{"formula": "hexagonal lanthanum sesquioxide", "sg": "P-3m1", "case": "hydrogen interstitial (H_i), net magnetization 0 μB (q = +1), 1 μB (q = 0)", "xc": "HISS", "remark": "one charge is never the lowest (negative U); the carrier changes its orbital on the way; from an extrapolated curve; such barriers missed their lab check, and real ones can be far lower", "classical electron-capture energy barrier from the crossing of the configuration-coordinate curves, initial charge +1 [eV]": 0.08, "Marcus barrier for conduction-band electron capture by the +1 charge state [eV]": 0.09}
{"formula": "gas-phase reaction [Ti(CF3)4]2 → 2 Ti(CF3)4", "xc": "ωB97M-V//PBE0-D3(BJ)", "remark": "not checked against measurements; the functionals disagree widely; a species has a lower, rearranged form", "dissociation enthalpy at 298 K [kJ/mol]": 226.5, "ΔGr at 298 K and 1 bar [kJ/mol]": 123, "ΔGr at 500 K and 1 bar [kJ/mol]": 68, "ΔGr at 700 K and 1 bar [kJ/mol]": 20}
{"formula": "4H-carborundum", "sg": "P63mc", "case": "carbon–phosphorus complex (C_i–P_Si), 4H polytype, charge 0, spin 1/2, on the hexagonal site of Si, about Cs symmetry, nucleus: P with 4 C at 1.67 to 1.82 Å, part of the defect, 1.67 Å from the atom with the most spin", "xc": "DD-PBE0 on HSE06 geometries", "atomic spin population (Voronoi partitioning) [electrons]": 0.038}
{"formula": "gas-phase dissociation SbH2(NMe2) → SbH(NMe2) + H", "xc": "ωB97M-V//ωB97X-D3(BJ)", "remark": "not checked against measurements", "bond cleavage energy at 0 K [eV]": 2.64}